Simulation summary

Q: What does r2SCAN ΔSCF on r2SCAN+rVV10 geometries give for a surface Hf atom (bonded to 5 O and 2 F, and to N of the adsorbate; 1.3 Å below the adsorbate-free surface's top heavy atom) beside intact adsorbed N2H4 on (001) facet of monoclinic-phase HfO2, fluorinated to 7.6 bridging F per nm² (adsorbate coverage of 0.95 per nm²) (remark: its lab check passed, but had no case like this; one of several forms of this termination; the surface is metastable, as it has a lower form; less sure for a transition metal in a compound)?
A: The core-level Hf 4f7/2 binding-energy shift (relative to the substrate's own line) is 0.40 eV, the initial-state part of the Hf 4f7/2 shift (relative to the substrate's own line) is 0.19 eV and the final-state (screening) part of the Hf 4f7/2 shift (relative to the substrate's own line) is 0.21 eV.